With r²SCAN+rVV10, we obtain for SiH2I2 adsorbed on Si(100)-(2×1) with two H per dimer, one on each dimer atom (lateral cell area: 1.18 nm²) a closest approach of the molecule's Si to any surface H atom of 2.77 angstrom.